Computed values

ωB97X-D3(BJ) run on the gas-phase abstraction WCl6 + CH3 → WCl5 + CH3Cl finished: activation entropy at 298 K and 1 bar (from separated reactants, doublet path) = -99.5 J/(mol K), zero-point contribution to the activation enthalpy (from separated reactants, doublet path) = 6.9 kJ/mol
ωB97X-D3(BJ) run on protonolysis reaction TaF5 + CH3CH(CH3)OH → Ta(CH3CH(CH3)O)F4 + HF in the gas phase finished: activation entropy at 298 K and 1 bar (from separated reactants, singlet path) = -174.8 J/(mol K), zero-point contribution to the activation enthalpy (from separated reactants, singlet path) = -2.2 kJ/mol
ωB97X-D3(BJ) run on the gas-phase reaction HfCl4 + Si(NH2)3 → HfCl3 + SiCl(NH2)3, second reactant: a molecular model of a K centre, which is a threefold Si with an unpaired electron; surface modeled: silicon nitride (remark: another of the model's groups binds in the highest saddle, which may lie too low) finished: activation entropy at 298 K and 1 bar (from separated reactants, doublet path) = -191.7 J/(mol K), zero-point contribution to the activation enthalpy (from separated reactants, doublet path) = 10.6 kJ/mol
ωB97X-D3(BJ) run on metathesis reaction GeCl4 + Zn(C2H5)2 → GeCl3CH2CH3 + Zn(C2H5)Cl in the gas phase finished: activation entropy at 298 K and 1 bar (from separated reactants, singlet path) = -181.0 J/(mol K), zero-point contribution to the activation enthalpy (from separated reactants, singlet path) = 3.5 kJ/mol
ωB97X-D3(BJ) run on the gas-phase reaction HfI4 + SiH(OSiH3)3 → HfHI3 + SiI(OSiH3)3, second reactant: a molecular model of a hydride; surface modeled: silica (remark: another of the model's groups binds in the highest saddle, which may lie too low) finished: activation entropy at 298 K and 1 bar (from separated reactants, singlet path) = -207.5 J/(mol K), zero-point contribution to the activation enthalpy (from separated reactants, singlet path) = 5.2 kJ/mol
ωB97X-D3(BJ) run on gas-phase oxidative addition Pt(CH3)2(cod) + HI → PtH(CH3)2(cod)I, cod: 1,5-cyclooctadiene finished: activation entropy at 298 K and 1 bar (from separated reactants, singlet path) = -158.5 J/(mol K), zero-point contribution to the activation enthalpy (from separated reactants, singlet path) = 6.3 kJ/mol
ωB97X-D3(BJ) run on gas-phase reaction MoO2Br2 + Si(OH)(OSiH3)3 → MoO(OSi(OSiH3)3)(OH)Br2, second reactant: a molecular model of a lone silanol; surface modeled: silica finished: activation entropy at 298 K and 1 bar (from separated reactants, singlet path) = -231.8 J/(mol K), zero-point contribution to the activation enthalpy (from separated reactants, singlet path) = -3.3 kJ/mol
ωB97X-D3(BJ) run on the gas-phase reaction Si(CH3)3(NHSi(CH3)3) + Si(NH2)(OSiH3)3 → Si(CH3)3(NHSi(OSiH3)3) + Si(CH3)3(NH2), second reactant: a molecular model of an amino group on oxide; surface modeled: silicon oxynitride finished: activation entropy at 298 K and 1 bar (from separated reactants, singlet path) = -249.7 J/(mol K), zero-point contribution to the activation enthalpy (from separated reactants, singlet path) = 10.1 kJ/mol
ωB97X-D3(BJ) run on the gas-phase reaction Mo(cyclo[CH2CHCHCHCHCHCH])(CO)2 + Si(OH)(NH2)3 → MoH(cyclo[CH2CHCHCHCHCHCH])(OSi(NH2)3)(CO)2, second reactant: a molecular model of a silanol on nitride; surface modeled: silicon nitride finished: activation entropy at 298 K and 1 bar (from separated reactants, singlet path) = -199.8 J/(mol K), zero-point contribution to the activation enthalpy (from separated reactants, singlet path) = -7.3 kJ/mol
ωB97X-D3(BJ) run on gas-phase reaction Hf(CH3O)(MeCp)2(CH3) + SiH3NHSiH3 → Hf(N(SiH3)2)(CH3O)(MeCp)2 + CH4, second reactant: a molecular model of an imide bridge; surface modeled: silicon nitride finished: activation entropy at 298 K and 1 bar (from separated reactants, singlet path) = -242.1 J/(mol K), zero-point contribution to the activation enthalpy (from separated reactants, singlet path) = 5.0 kJ/mol
ωB97X-D3(BJ) run on gas-phase reaction NH3 + Si(CH3)(OSiH3)3 → CH4 + Si(NH2)(OSiH3)3, second reactant: a molecular model of a methyl; surface modeled: a low-k organosilicate finished: activation entropy at 298 K and 1 bar (from separated reactants, singlet path) = -151.3 J/(mol K), zero-point contribution to the activation enthalpy (from separated reactants, singlet path) = -3.3 kJ/mol
ωB97X-D3(BJ) run on vapor-phase conversion of Mo(CO)5 into MoH(OH)(CO)5 via H2O oxidative addition finished: activation entropy at 298 K and 1 bar (from separated reactants, singlet path) = -131.4 J/(mol K), zero-point contribution to the activation enthalpy (from separated reactants, singlet path) = -5.9 kJ/mol
ωB97X-D3(BJ) run on reaction of SiBr4 with HCOOH to form SiBr3OCHO and HBr in the gas phase finished: activation entropy at 298 K and 1 bar (from separated reactants, singlet path) = -169.8 J/(mol K), zero-point contribution to the activation enthalpy (from separated reactants, singlet path) = -4.7 kJ/mol
ωB97X-D3(BJ) run on gas-phase silylation reaction SiH3Cl + SiH4 → Si2H6 + HCl finished: activation entropy at 298 K and 1 bar (from separated reactants, singlet path) = -125.0 J/(mol K), zero-point contribution to the activation enthalpy (from separated reactants, singlet path) = -0.5 kJ/mol
ωB97X-D3(BJ) run on the gas-phase reaction HCl + Si(OCH3)(OSiH3)3 → CH3OH + SiCl(OSiH3)3, second reactant: a molecular model of a methoxy group; surface modeled: silica finished: activation entropy at 298 K and 1 bar (from separated reactants, singlet path) = -189.6 J/(mol K), zero-point contribution to the activation enthalpy (from separated reactants, singlet path) = 18.7 kJ/mol
ωB97X-D3(BJ) run on the gas-phase reaction SiCl3(CH2CH2CH3) + Si(OCH3)(OSiH3)3 → SiCl2(OCH3)(CH2CH2CH3) + SiCl(OSiH3)3, second reactant: a molecular model of a methoxy group; surface modeled: silica finished: activation entropy at 298 K and 1 bar (from separated reactants, singlet path) = -260.5 J/(mol K), zero-point contribution to the activation enthalpy (from separated reactants, singlet path) = 10.5 kJ/mol
ωB97X-D3(BJ) run on gas-phase abstraction reaction of H atoms with WOCl4 to give WOCl3 and HCl finished: activation entropy at 298 K and 1 bar (from separated reactants, doublet path) = -81.4 J/(mol K), zero-point contribution to the activation enthalpy (from separated reactants, doublet path) = 2.7 kJ/mol
ωB97X-D3(BJ) run on gas-phase reaction Al(CH3)3 + cyclo[OSiH2OSiH2OSiH2OSiH2] → Al(OSiH2OSiH2OSiH2OSiH2CH3)(CH3)2, second reactant: a molecular model of a siloxane ring of four Si; surface modeled: silica finished: activation entropy at 298 K and 1 bar (from separated reactants, singlet path) = -211.9 J/(mol K), zero-point contribution to the activation enthalpy (from separated reactants, singlet path) = 11.7 kJ/mol
ωB97X-D3(BJ) run on the gas-phase oxidative addition Rh(acac)(cod) + SiH4 → RhH(SiH3)(acac)(cod), acac: acetylacetonate, cod: 1,5-cyclooctadiene finished: activation entropy at 298 K and 1 bar (from separated reactants, singlet path) = -147.9 J/(mol K), zero-point contribution to the activation enthalpy (from separated reactants, singlet path) = 7.6 kJ/mol
ωB97X-D3(BJ) run on the gas-phase ligand exchange Ti(N(CH3)2)4 + Al(CH3)3 → Ti(N(CH3)2)3(CH3) + Al(N(CH3)2)(CH3)2 finished: activation entropy at 298 K and 1 bar (from separated reactants, singlet path) = -212.3 J/(mol K), zero-point contribution to the activation enthalpy (from separated reactants, singlet path) = 10.2 kJ/mol